Calculated properties

| crystal | system | theory | remark | result |
|---|---|---|---|---|
| Si vacancy near the interface of pseudomorphic Si0.75Ge0.25 on Si(001) | 2.1 Å into the Si0.75Ge0.25 from interface 1, at a site bonded to 4 Si | HSE06 | one site in one model | total spin magnetic moment (q = +1) 1 μ_B; d_min(Si–Si) across the vacancy, q = +1 2.95 Å; highest Hirshfeld atomic spin density, on Si, q = +1 0.39 μ_B |
| near-interface oxygen vacancy with H and F added to it in the a-SiO2/a-InGaZnO4 stack (model 2) | 2.3 Å into the amorphous InGaZnO4 from interface 1 | HSE06 | one site in one model | total spin magnetic moment (q = +2) 0.00 μ_B |
| V_O–S complex near the a-HfO2/a-InGa3Zn2O8 interface | 0.7 Å into the amorphous InGa3Zn2O8 from interface 1 | HSE06 | one site in one model | total spin magnetic moment (q = +2) 0.00 μ_B; shortest interatomic distance from the S atom to a bonded neighbour, O, charge state +2 1.624 Å; Q(S) from IAO analysis, charge state +2 0.02 e |
| SiO2 on (110) silicon | Si dangling bond (backed by three Si, a centre of the Pb family) near the interface, 0.9 Å into the Si from interface 2 | HSE06 | one site in one model | total spin magnetic moment (q = 0) 1 μ_B; closest-neighbor bond length of the Si atom, to another Si, charge state 0 2.294 Å; Q(Si) from IAO analysis, charge state 0 -0.12 e; highest Hirshfeld atomic spin density, on Si, q = 0 0.54 μ_B |
| Si vacancy near the interface of HfO2/SiO2 on Si0.75Ge0.25(001) strained to Si | 1.7 Å into the Si0.75Ge0.25 from interface 1, the upper (001) face of Si0.75Ge0.25 against SiO2, at a site bonded to 1 Ge + 3 Si | HSE06 | one site in one model | total spin magnetic moment (q = +1) 1 μ_B; closest Si···Ge approach across the vacancy at charge state +1 2.83 Å; highest Hirshfeld atomic spin density, on Si, q = +1 0.49 μ_B |
| O vacancy near the interface of monoclinic HfO2 with its (001) face on amorphous SiO2 | 0.7 Å into the monoclinic HfO2 from interface 1, at a site bonded to 2 Hf | HSE06 | one site in one model | total spin magnetic moment (q = +2) 0.00 μ_B; d_min(Hf–Hf) across the vacancy, q = +2 4.09 Å |
| substitutional C at the Si site near the interface between SiO2 and the polar faces of 4H-SiC | 5.8 Å into the 4H-SiC from interface 1, the Si face, (0001), of 4H-SiC against SiO2, at a site bonded to 4 C | HSE06 | one site in one model | total spin magnetic moment (q = 0) 0.00 μ_B; closest-neighbor bond length of the C atom, to another C, charge state 0 1.615 Å; Q(C) from IAO analysis, charge state 0 0.09 e |
| S_Mo in free-standing monolayer 2H-MoS2 under 4% biaxial tensile strain | - | HSE06 | such sites, shapes and spins missed their lab check | overall spin moment when the charge is +1 1 μ_B; overall spin moment when the charge is 0 0.0 μ_B; overall spin moment when the charge is -1 1 μ_B |
| O vacancy near the interface of amorphous HfO2 on single-layer WSe2 | 5.0 Å into the amorphous HfO2 from interface 2, at a site bonded to 3 Hf | HSE06+D3(BJ) | one site in one model | total spin magnetic moment (q = 0) 0.00 μ_B; d_min(Hf–Hf) across the vacancy, q = 0 3.32 Å |
| V_Zn decorated with H near the a-Al2O3/a-InGaZn4O7 interface | 2.4 Å into the amorphous InGaZn4O7 from interface 1 | HSE06 | one site in one model | total spin magnetic moment (q = 0) 1 μ_B; shortest interatomic distance from the H atom to a bonded neighbour, O, charge state 0 0.966 Å; Q(H) from IAO analysis, charge state 0 0.39 e; highest Hirshfeld atomic spin density, on O, q = 0 0.84 μ_B |
| Ga vacancy decorated with 2 H near the a-Al2O3/a-InGa3Zn2O8 heterointerface | 2.2 Å into the amorphous InGa3Zn2O8 from interface 1 | HSE06 | one site in one model | total spin magnetic moment (q = -1) 0.00 μ_B |
| Sb_Ga in free-standing monolayer GaTe | - | HSE06 | such sites, shapes and spins missed their lab check | overall spin moment when the charge is 0 0.0 μ_B; nearest-neighbor Sb–Ga distance in charge state 0 2.60 Å; Bader net charge on antimony in charge state 0 0.23 e; overall spin moment when the charge is -1 1 μ_B; nearest-neighbor Sb–Ga distance in charge state -1 2.61 Å; Bader net charge on antimony in charge state -1 0.17 e |
| V_O–S complex near the a-HfO2/a-In2O3 interface | 1.0 Å into the amorphous HfO2 from interface 1 | HSE06 | one site in one model | total spin magnetic moment (q = +1) 1 μ_B; shortest interatomic distance from the S atom to a bonded neighbour, In, charge state +1 2.421 Å; Q(S) from IAO analysis, charge state +1 -0.22 e; highest Hirshfeld atomic spin density, on S, q = +1 0.41 μ_B |
| near-interfacial oxygen vacancy in the Al2O3/GaN(0001) system | 2.7 Å into the amorphous Al2O3 from interface 1, the Ga face, (0001), of GaN against Al2O3, at a site bonded to 3 Al | HSE06 | one site in one model | total spin magnetic moment (q = +2) 0.00 μ_B; d_min(Al–Al) across the vacancy, q = +2 3.00 Å |
| V_O–S complex near the a-Al2O3/a-InGaZnO4 interface | 6.4 Å into the amorphous InGaZnO4 from interface 1 | HSE06 | one site in one model; its depth differs with its charge | total spin magnetic moment (q = +3) 1 μ_B; shortest interatomic distance from the S atom to a bonded neighbour, O, charge state +3 1.549 Å; Q(S) from IAO analysis, charge state +3 0.35 e; highest Hirshfeld atomic spin density, on S, q = +3 0.42 μ_B |
| freestanding monolayer 2H-MoTe2 with CO at the Te site | - | HSE06 | may be a broken-symmetry spin state; such sites, shapes and spins missed their lab check | overall spin moment when the charge is -2 0.0 μ_B |
| one NO molecule on freestanding O-doped porous monolayer h-BN (one N and the three adjacent atoms removed, O substituting for the 6 rim atoms) | in its physisorption well on the way in | RPBE-D3(0) on r2SCAN+rVV10 geometries | - | total m_spin 1 μ_B |
| an O vacancy near the interface of amorphous Al2O3 on amorphous SiO2 | 4.4 Å into the amorphous Al2O3 from interface 1, at a site bonded to 3 Al | HSE06 | one site in one model | total spin magnetic moment (q = +2) 0.00 μ_B; d_min(Al–Al) across the vacancy, q = +2 2.86 Å |
| N_Si in free-standing monolayer WSi2N4 | - | HSE06 | such sites, shapes and spins missed their lab check | overall spin moment when the charge is 0 1 μ_B; overall spin moment when the charge is -1 0.0 μ_B; overall spin moment when the charge is -2 1 μ_B |
| V_O–H complex near the a-Al2O3/a-In3GaZn2O8 interface | 0.4 Å into the amorphous Al2O3 from interface 1 | HSE06 | one site in one model | total spin magnetic moment (q = +1) 0.00 μ_B; shortest interatomic distance from the H atom to a bonded neighbour, Al, charge state +1 1.64 Å; Q(H) from IAO analysis, charge state +1 -0.27 e |
| V_O near the a-HfO2/a-In3GaZn2O8 interface | 4.3 Å into the amorphous HfO2 from interface 2, at a site bonded to 3 Hf | HSE06 | one site in one model | total spin magnetic moment (q = 0) 0.00 μ_B; d_min(Hf–Hf) across the vacancy, q = 0 3.35 Å |
| N vacancy close to the Si(001)/Si2N2O interface | 4.6 Å into the amorphous Si2N2O from interface 2, at a site bonded to 3 Si | HSE06 | one site in one model | total spin magnetic moment (q = -1) 0.00 μ_B; d_min(Si–Si) across the vacancy, q = -1 2.27 Å |
| adsorbed Bi atom (Bi_ad) on free-standing monolayer 1T-SnS2 | - | HSE06 | such sites, shapes and spins missed their lab check | overall spin moment when the charge is +2 1 μ_B; nearest-neighbor Bi–S distance in charge state +2 2.55 Å; height of the Bi atom above the outermost atomic plane (q = +2) 1.92 Å; Bader net charge on bismuth in charge state +2 1.06 e; overall spin moment when the charge is +1 0.0 μ_B; nearest-neighbor Bi–S distance in charge state +1 2.69 Å |
| interstitial O near the interface of HfO2/SiO2 on Si(001) | 0.8 Å into the Si from interface 1, the upper (001) face of Si against SiO2, bonded to 2 Si at charge 0 | HSE06 | one site in one model | total spin magnetic moment (q = 0) 0.00 μ_B; shortest interatomic distance from the O atom to a bonded neighbour, Si, charge state 0 1.612 Å; Q(O) from IAO analysis, charge state 0 -0.91 e |
| Ni interstitial embedded within the layer of free-standing monolayer GaSe | - | HSE06 | such sites, shapes and spins missed their lab check | overall spin moment when the charge is -1 1 μ_B; nearest-neighbor Ni–Ga distance in charge state -1 2.34 Å; Bader net charge on nickel in charge state -1 -0.45 e; overall spin moment when the charge is -2 0.0 μ_B; nearest-neighbor Ni–Ga distance in charge state -2 2.39 Å; Bader net charge on nickel in charge state -2 -0.38 e |
| substrate-free 1L 2H-WSe2 with one Au adatom | - | HSE06 | such sites, shapes and spins missed their lab check | overall spin moment when the charge is +1 0.0 μ_B; nearest-neighbor Au–Se distance in charge state +1 2.72 Å; height of the Au atom above the outermost atomic plane (q = +1) 1.96 Å; Bader net charge on gold in charge state +1 0.25 e; overall spin moment when the charge is 0 1 μ_B; nearest-neighbor Au–Se distance in charge state 0 2.61 Å |
| O vacancy close to the Ge(001)/GeO2 interface | 3.5 Å into the amorphous GeO2 from interface 2, at a site bonded to 2 Ge | HSE06 | one site in one model | total spin magnetic moment (q = -2) 0.00 μ_B; d_min(Ge–Ge) across the vacancy, q = -2 3.61 Å |
| •O≡Hf3 center near the interface of a-HfO2 with single-layer WS2 | 1.5 Å into the amorphous HfO2 from interface 2 | HSE06+D3(BJ) | one site in one model; the defect moves or rebonds away from this site | total spin magnetic moment (q = +1) 0.00 μ_B; closest-neighbor bond length of the O atom, to another O, charge state +1 1.463 Å; Q(O) from IAO analysis, charge state +1 -0.45 e |
| O vacancy close to the Ge(001)/HfO2 interface | 5.8 Å into the amorphous HfO2 from interface 2, the lower (001) face of Ge against HfO2, at a site bonded to 4 Hf | HSE06 | one site in one model | total spin magnetic moment (q = +2) 0.00 μ_B; d_min(Hf–Hf) across the vacancy, q = +2 3.36 Å |
| Cu_Hf defect in a free-standing 1T-HfS2 monolayer | - | HSE06 | such sites, shapes and spins missed their lab check | overall spin moment when the charge is +2 1 μ_B; nearest-neighbor Cu–S distance in charge state +2 2.26 Å; Bader net charge on copper in charge state +2 0.71 e; overall spin moment when the charge is +1 0.0 μ_B; nearest-neighbor Cu–S distance in charge state +1 2.28 Å; Bader net charge on copper in charge state +1 0.72 e |
| single Ca impurity atom in glassy SiOₓ with x = 1.5 | charge 0, mean over cells' lowest sites | r2SCAN | the glass is a bond-switching model; charge or spin leaves the guest in some cells | N↑ − N↓ 0 μ_B |
| Au on Pt's site beside a vacancy of Se in free-standing monolayer 1T-PtSe2 | - | HSE06 | may be a broken-symmetry spin state; such sites, shapes and spins missed their lab check | overall spin moment when the charge is +1 0.0 μ_B; overall spin moment when the charge is -1 0.0 μ_B |